{"compound": "ScTe", "space_group": "P6₃/mmc, no. 194", "method": "mBEEF", "E_form [eV/atom]": -1.23}
{"compound": "Rh₂BiSbS₂", "space_group": "P2₁, no. 4", "system": "2 + 2 superlattice", "method": "r2SCAN", "E_form [eV/atom]": -0.58}
{"compound": "MgZnC₃", "space_group": "P2/c, no. 13", "system": "2 + 2 superlattice", "method": "PBEsol", "E_form [eV/atom]": 0.43}
{"compound": "LaV₂Si₂C", "space_group": "P4/mmm, no. 123", "method": "OFR2", "remark": "doubtful: it includes the strain energy of another functional's geometry", "E_form [eV/atom]": -0.68}
{"compound": "AlInB₄", "space_group": "Pmma, no. 51", "system": "2 + 2 superlattice", "method": "HSE06", "E_form [eV/atom]": 0.35}
{"compound": "NbMoS4", "space_group": "R-3m", "system": "2 + 2 superlattice", "method": "r2SCAN+D3(BJ)", "E_form [eV/atom]": -0.99}
{"compound": "MoNi₃Cu₄", "space_group": "P-4m2, no. 115", "method": "PBEsol", "E_form [eV/atom]": 0.14}
{"compound": "VNi3", "space_group": "Pmmn", "method": "PBEsol", "E_form [eV/atom]": -0.27}